Calculations on the band of the Si-H stretch of SiH3 bonded to O (the highest in wavenumber of 3 such; one mode per cell) at the reacting site after the step O-H* + SiH3(NiPr2) → O-SiH3* + HNiPr2 on amorphous InGaZnO4 slab bearing 6.9 OH per square nanometer of surface (1.2 nm² cell) with r2SCAN+rVV10 (remark: not checked against measurements; one small patch, and a learned potential made the glass; the product may have lower forms) yield a surface-normal component of the infrared intensity per cell of 35 km/mol.
Calculations on the band of the skeletal bend at CH bonded to two C and Si (mixed with the Si-C stretch of CH bonded to two C and Si; bend of CH bonded to two C; the lower in wavenumber of 2 such; one mode per cell) at the reacting site after the step Si-H* + CoCp2 → Si-C5H5* + CoH(C5H5) on Si(100)-(2×1) with the dangling bond of each dimer atom saturated by H (1.2 nm² cell) with rev-vdW-DF2 (remark: not checked against measurements; the product may have lower forms) yield a surface-normal component of the infrared intensity per cell of 22 km/mol.
Calculations on the band of the antisymmetric N-C stretch of CH3 bonded to N (3 modes per cell) at the reacting site after the step Zn-O-H* + Hf(NMe2)4 → Zn-O-Hf(NMe2)3* + HNMe2 (earlier: ZnMe2 binds at O-H and loses Me as CH4, then H2O replaces the grafted group's Me with OH, releasing CH4) on OH-terminated α-cristobalite SiO2(101) with 4.9 single Si-OH groups per nm² (1.6 nm² cell) with r2SCAN+rVV10 (remark: not checked against measurements; the product may have lower forms) yield a surface-normal component of the infrared intensity per cell of 41 km/mol.
Calculations on the band of the rock of CH2 bonded to Al and C (mixed with the Al-C stretch of CH2 bonded to Al and C; the lower in wavenumber of 2 such; one mode per cell) at the reacting site after the step O-H* + AlEt3 → O-AlEt2* + C2H6 on hydroxylated monoclinic HfO2(-111), with 2.3 terminal OH and 2.3 bridging OH per nm² (1.3 nm² cell) with rev-vdW-DF2 (remark: not checked against measurements; the product may have lower forms) yield a surface-normal component of the infrared intensity per cell of 0.6 km/mol.
With rev-vdW-DF2, we obtain for the band of the skeletal bend at C bonded to three C and Ru (the lower in wavenumber of 2 such; one mode per cell) at the reacting site after the step Ru(dmbd)(CO)3 → Ru(dmbd)(CO)2* + CO (dmbd = 2,3-dimethylbutadiene) on hydroxyl-terminated α-Al2O3(0001) (15.3 μ-OH/nm²) (1.4 nm² cell) (remark: not checked against measurements; the product may have lower forms) a surface-normal component of the infrared intensity per cell of 6.1 km/mol.
With rev-vdW-DF2, we obtain for the band of the skeletal bend at N bonded to two C and two Ir (mixed with the rock of CH3 bonded to N; the highest in wavenumber of 3 such; one mode per cell) at the reacting site before the step SiMe3* → SiMe2* + Me* (earlier: SiMe3(NMe2) dissociates at its bond to NMe2) on clean Ir(111) (1.0 nm² cell) (remark: not checked against measurements) a surface-normal component of the infrared intensity per cell of 0.0 km/mol.
Calculations on the band of the wag of H bonded to Mo and Si (one mode per cell) at the reacting site before the step SiH3* → SiH2* + H* (earlier: SiH4 dissociates at its bond to H) on clean Mo(110) (1.1 nm² cell) with r2SCAN+rVV10 (remark: not checked against measurements) yield a surface-normal component of the infrared intensity per cell of 0.0 km/mol.
With GGA-PBEsol, we obtain for the band of the rock of NH2 bonded to Si (mixed with the Si-N stretch of NH bonded to Hf and Si; the lower in wavenumber of 2 such; one mode per cell) at the reacting site after the step N-H* + HfCp(NMe2)3 → N-Hf(C5H5)(NMe2)2* + HNMe2 on (0001) surface of β-Si3N4 bearing 6.0 NH2 and 6.0 NH per square nanometer (1.5 nm² cell) (remark: not checked against measurements; the product may have lower forms; rough, from few k-points) an absolute IR intensity A per cell (E ∥ surface, both directions summed) of 170 km/mol.
Calculations on the band of the antisymmetric C-H stretch of CH2 bonded to C and three Ru (one mode per cell) at the reacting site after the step ZnEt* → Zn* + Et* (earlier: ZnEt2 dissociates at its bond to Et) on clean Ru(0001) (1.0 nm² cell) with r2SCAN+rVV10 (remark: not checked against measurements; the product may have lower forms) yield a surface-normal component of the infrared intensity per cell of 0.2 km/mol.
With GGA-PBEsol, we obtain for the band of the rock of CH3 bonded to N (mixed with the rock of CH3 bonded to C; the lower in wavenumber of 2 such; 6 modes per cell) at the reacting site after the step Si-H* + Hf(NEtMe)4 → Si-Hf(NEtMe)3* + HNEtMe on (2×1)-reconstructed Si0.5Ge0.5(100) surface with each dimer atom capped by a single H (1.2 nm² cell) (remark: not checked against measurements; one random arrangement of the alloy; the product may have lower forms) a surface-normal component of the infrared intensity per cell of 7.4 km/mol.
With GGA-PBEsol, we obtain for the band of the C-H stretch of CH3 bonded to N (the higher in wavenumber of 2 such; 2 modes per cell) at the reacting site after the step SiMe3(NMe2) → SiMe3* + NMe2* on adsorbate-free InAs(110) (1.6 nm² cell) (remark: not checked against measurements; the product may have lower forms; rough, from few k-points) an absolute IR intensity A per cell (E ∥ surface, both directions summed) of 60 km/mol.
Calculations on the band of the antisymmetric W-C stretch of C bonded to O and three W (mixed with the symmetric W-O stretch of O bonded to C and two W; the higher in wavenumber of 2 such; one mode per cell) at the reacting site after the step Mo(CO)6 → Mo(CO)5* + CO* on clean W(110) (1.1 nm² cell) with r2SCAN+rVV10 (remark: not checked against measurements; the product may have lower forms) yield a surface-normal component of the infrared intensity per cell of 0.0 km/mol.